First-principles data

NaCuBrI [P3m1], (112̄0) facet, 4.3 Å film; HISS; calculated band gap: 4.29 eV
CaIr₂SiGe [P4/nmm], (100) facet, 4.1 Å film; DFT-PBEsol; calculated band gap: 0.00 eV